trigonal Ta₃Nb₂C₂N₃ in No. 156, neutral C-on-N antisite (next to 6 Nb), supercell of 40 atoms
functional: hybrid DFT (HSE06)
density of states within about 0.4 eV of the Fermi level: 0.389 states/eV per atom

B2 rhodium aluminide in No. 221, Bi substitutional on Al, 1 in every 16 substituted
functional: TM
density of states within about 0.4 eV of the Fermi level: 0.495 states/eV per atom